Calculated properties

Within HLE17, InPt2Y2 (space group P4/mbm) (+1.5% biaxial strain in the (001) plane) (remark: doubtful) is found to have an electronic density of states near the Fermi level (within about 0.2 eV) of 0.541 states/eV per atom. Within OFR2, LaSb (space group P4/mmm) (on the lattice of PuSb) is found to have an electronic density of states near the Fermi level (within about 0.2 eV) of 0.827 states/eV per atom and a ⟨vF⟩ of 3.375 10⁵ m/s.